Simulation summary

Within HSE06, TaNb₂Si₄Ge₂ (P1, No. 1) is found to have a ΔH_f of -0.50 eV/atom.
Within PBEsol, Fe at a substitutional site (FeSn) in alpha-Sn (6.25% Fe) is found to have a density of electronic states g(E) within roughly 0.4 eV on either side of the Fermi level of 0.496 states/eV per atom, a total spin magnetic moment of the cell of 3.219 μB and a largest local magnetic moment (spin contribution) of 2.755 μB.
Within PBEsol, the (112̄0) face of V₂CoNiSi₂ (R3̄m, No. 166) (3.8 Å film) is found to have a density of electronic states g(E) within roughly 0.2 eV on either side of the Fermi level of 0.998 states/eV per atom, a DOS spin polarization near E_F of -15.92 % and a largest local magnetic moment (spin contribution) of 1.220 μB.
The (001) face of ZrInSn (Cmcm, No. 63) (4.2 Å film) was studied in HSE06, where its WF equals 4.08 eV.
Within PET-MAD-S 1.6 (machine-learned potential), neutral Te on the Ir site (TeIr) in La₄IrPdTe₂ (P2/m, No. 10) (32-atom cell, from the pure elements) is found to have a ΔE_f of -1.98 eV.
Within HSE06, a neutral vacancy on the Np sublattice (VNp) in NpS (Pm3̄m, No. 221) (32-atom cell) is found to have a total spin magnetic moment of the cell of 69.07 μB and a largest local magnetic moment (spin contribution) of 3.877 μB.
Within OFR2, a neutral vacancy on the La sublattice (VLa) (next to 1 Ge and 5 Se) in La₅GeSe₄ (I4/m, No. 87) (30-atom cell, from the pure elements) (remark: doubtful: it includes the strain energy of another functional's geometry) is found to have a ΔE_f of 2.90 eV.
Within r2SCAN+D4, S at the O position (SO) (6-fold site) in Ca₂Ga₂O₅ (Ima2, No. 46) (1 in 20) is found to have a substitutional energy of 4.11 eV.
Within LDA, LiSr₄B₃N₆ (Im3̄m, No. 229) (remark: doubtful: it includes the strain energy of another functional's geometry) is found to have a ΔH_f of -1.51 eV/atom.
Within PET-OMat-S (machine-learned potential), the (112̄0) face of UCu₂P₂ (P3̄m1, No. 164) (5.8 Å film) is found to have a specific surface energy of 1.19 J/m^2.
Within PET-OMat-S (machine-learned potential), Mo at the Si position (MoSi) in Hf₃Si₂ (P4/mbm, No. 127) (1 in 12) is found to have a substitutional energy of 3.12 eV.
Within HSE12, the (100) surface of CuIrS2 (P21/m) (11.8 Å film) is found to have a calculated smallest valence-to-conduction band gap at the same k-point of 2.254 eV.
The (101) surface of YCoSb2 (P4/nmm) (7.8 Å film) was studied in LDA (remark: doubtful: it includes the strain energy of another functional's geometry), where its specific surface energy equals 1.07 J/m^2.
LaIr₄Ge₆ (I4̄2m, No. 121) was studied in PBEsol (remark: without LO-TO splitting), where its highest-frequency Γ mode without LO–TO splitting equals 297 cm-1.
Within MACE-MPA-0 (machine-learned potential), NiCu2Al (I-4m2) is found to have a G_H of 58.29 GPa, an E_Hill of 154.3 GPa, an elastic stiffness c11 of 183.3 GPa, an elastic stiffness c12 of 108.2 GPa, an elastic stiffness c13 of 137.9 GPa and an elastic stiffness c33 of 184.5 GPa.
Within r2SCAN, Re at the Nb position (ReNb) in delta′-NbN (P6₃/mmc, No. 194) (1 in 18) is found to have a lattice constant a of 2.959 Å, a unit-cell edge length c of 5.600 Å, a doped-site bond distance d_avg, averaged over the 6 nearest neighbours of 2.151 Å and a relative change in mean atomic volume of -0.382 %.